TmPt7 in Fm-3m, neutral Pt vacancy | r²SCAN with the RPA's correction | Pt vacancy formation energy with RPA correction: 1.25 eV
Pt7Ge in Fm-3m, neutral Pt vacancy defect (Vac_Pt) | r²SCAN with the RPA's correction | Pt vacancy formation energy with RPA correction: 0.86 eV
Pt in Fm-3m, neutral Pt vacancy | r²SCAN with the RPA's correction | Pt vacancy formation energy with RPA correction: 1.00 eV
BaPt3Au2 in P6/mmm, neutral Pt vacancy defect (Vac_Pt) | r²SCAN with the RPA's correction | Pt vacancy formation energy with RPA correction: 1.40 eV
PtTl in P63/mmc, neutral Pt vacancy defect (Vac_Pt) | r²SCAN with the RPA's correction | Pt vacancy formation energy with RPA correction: 0.85 eV
Pt5TlSi in P4/mmm, neutral Pt vacancy defect (Vac_Pt) | r²SCAN with the RPA's correction | Pt vacancy formation energy with RPA correction: 0.45 eV
Pt6ZnSb in Fm-3m, neutral Pt vacancy defect (Vac_Pt) | r²SCAN with the RPA's correction | Pt vacancy formation energy with RPA correction: 0.95 eV
Pt7Ag in Fm-3m, neutral Pt vacancy defect (Vac_Pt) | r²SCAN with the RPA's correction | Pt vacancy formation energy with RPA correction: 1.26 eV
CaPt3Ga2 in P6/mmm, neutral Pt vacancy defect (Vac_Pt) | r²SCAN with the RPA's correction | Pt vacancy formation energy with RPA correction: 1.91 eV
Li2CaPt3 in P6/mmm, neutral Pt vacancy defect (Vac_Pt) | r²SCAN with the RPA's correction | Pt vacancy formation energy with RPA correction: 1.98 eV